Calculated properties

Within PBEsol, Cu hopping between interstitial positions in ferroelectric orthorhombic hafnium oxide (path: the lowest for long-range travel along one line, charge +2) (remark: the supercell may bias an open shell's anisotropy; not checked against measurements) is found to have a dE_m/dε for in-plane biaxial strain, (001) plane (ε > 0 in tension) of -31 meV/% and a strain derivative of the migration barrier for uniaxial stress along [100] (tensile strain positive) of -17 meV/%.